First-principles data

| formula | symmetry | theory | result | experimental value |
|---|---|---|---|---|
| trigonal Cd8TeSe7 | P3m1 | bond-order (force field) | VRH shear modulus G 17.98 GPa; E_VRH 47.97 GPa; largest normal-mode wavenumber at the simulation cell's Brillouin-zone center 226.1 cm^-1; E_mix (ref. CdTe and CdSe, both P63mc) 2.830 meV per atom; VRH Poisson's ratio 0.334; longitudinal wave velocity of the polycrystalline aggregate 3.527 km s⁻¹ | - |
| tetragonal Ga8P5N3 | I-4m2 | PET-MAD-S 1.6+D3(BJ) (machine-learned potential) | VRH shear modulus G 62.65 GPa; E_VRH 158.1 GPa; largest normal-mode wavenumber at the simulation cell's Brillouin-zone center 543.1 cm^-1; E_mix (ref. GaN and GaP, both F-43m) 228.2 meV per atom; VRH Poisson's ratio 0.262; Vickers hardness (empirical model) 9.461 GPa | - |
| tetragonal CdP2 | I4122 | r²SCAN | VRH shear modulus G 28.55 GPa; E_VRH 72.58 GPa; C11 64.55 GPa; C12 45.48 GPa; C13 37.63 GPa; C33 114.8 GPa | - |
| Nb2WMo2 | Fmm2 | MACE-MPA-0 (machine-learned potential) | VRH shear modulus G 85.47 GPa; E_VRH 232.2 GPa; VRH Poisson's ratio 0.358; longitudinal wave velocity of the polycrystalline aggregate 5.893 km s⁻¹; S-wave velocity of the polycrystalline material 2.768 km s⁻¹; θD from elastic constants 362.8 K | - |
| monoclinic Sc4GaInN6 | Cm | PET-OMat-S (machine-learned potential) | VRH shear modulus G 61.34 GPa; E_VRH 160.8 GPa; largest normal-mode wavenumber at the simulation cell's Brillouin-zone center 645.0 cm^-1; VRH Poisson's ratio 0.311; longitudinal wave velocity of the polycrystalline aggregate 6.981 km s⁻¹; S-wave velocity of the polycrystalline material 3.659 km s⁻¹ | - |
| rhombohedral Zn4PdAg3 | R-3m | SevenNet-0 (machine-learned potential) | VRH shear modulus G 14.50 GPa; E_VRH 41.34 GPa; C11 102.9 GPa; C12 82.29 GPa; C13 80.12 GPa; C33 157.1 GPa | - |
| orthorhombic RuMo2W3 | Amm2 | MACE-MPA-0 (machine-learned potential) | VRH shear modulus G 96.40 GPa; E_VRH 260.1 GPa; largest normal-mode wavenumber at the simulation cell's Brillouin-zone center 190.0 cm^-1; VRH Poisson's ratio 0.349; longitudinal wave velocity of the polycrystalline aggregate 5.253 km s⁻¹; S-wave velocity of the polycrystalline material 2.530 km s⁻¹ | - |
| orthorhombic TaTiGe2Si2 | F222 | PET-OMat-S (machine-learned potential) | VRH shear modulus G 99.20 GPa; E_VRH 241.7 GPa | - |
| hexagonal SnAlLi2Sr2 | P63mc | SevenNet-l3i5 (machine-learned potential) | VRH shear modulus G 13.44 GPa; E_VRH 34.15 GPa; largest normal-mode wavenumber at the simulation cell's Brillouin-zone center 284.2 cm^-1; E_mix (ref. SrLiSn and SrLiAl, both P63/mmc) -2.219 meV per atom; VRH Poisson's ratio 0.270; longitudinal wave velocity of the polycrystalline aggregate 3.613 km s⁻¹ | - |
| tetragonal PbSn3Se2S2 | P4/mmm | vdW-DF2 | VRH shear modulus G 25.84 GPa; E_VRH 64.51 GPa; VRH Poisson's ratio 0.248; longitudinal wave velocity of the polycrystalline aggregate 3.821 km s⁻¹; S-wave velocity of the polycrystalline material 2.211 km s⁻¹; θD from elastic constants 233.0 K | - |
| orthorhombic Sc3S2N | Immm | MACE-MPA-0 (machine-learned potential) | VRH shear modulus G 70.14 GPa; E_VRH 170.2 GPa; largest normal-mode wavenumber at the simulation cell's Brillouin-zone center 382.7 cm^-1; E_mix (ref. ScS and ScN, both Fm-3m) 73.81 meV per atom; VRH Poisson's ratio 0.213; longitudinal wave velocity of the polycrystalline aggregate 7.122 km s⁻¹ | - |
| cubic SnBaO3 | - | MACE-MPA-0 (machine-learned potential) | VRH shear modulus G 83.01 GPa; E_VRH 206.1 GPa; C11 246.7 GPa; C12 76.04 GPa; C44 81.51 GPa | shear modulus 99.9 GPa (ceramic, 298 K, 95% dense), Young's modulus 244 GPa (ceramic, 298 K, 95% dense) |